## ZrGeO4 (space group Cmmm)
DFT-PBEsol results
directionally averaged hole effective mass (harmonic mean): 1.697 mₑ
Hill shear modulus: 107.0 GPa
E$_{Hill}$: 275.9 GPa
Poisson's ratio from the Hill-averaged bulk and shear moduli: 0.289
longitudinal sound velocity v$_l$ (polycrystalline): 7.978 km/s

## cubic gallium phosphide, (110) slab, 7.8 Å film
DFT-PBE results
theoretical energy band gap: 1.3 eV
expt.: bulk GaP (zincblende, F-43m): band gap 2.27 eV (300 K, indirect)

## sphalerite zinc telluride, (110) slab, 17.3 Å film
DFT-PBE results
conduction band minimum below the vacuum level: 3.4 eV
expt.: ZnTe (F-43m): electron affinity 3.5 eV (300 K)

## FePtNi6 (space group Fm-3m), neutral Pt vacancy, 32-atom cell
DFT-r2SCAN results
mean radial displacement of the defect's first coordination shell (positive outward): -0.045 Å
displacement d$_{max}$ of the most displaced host atom: 0.045 Å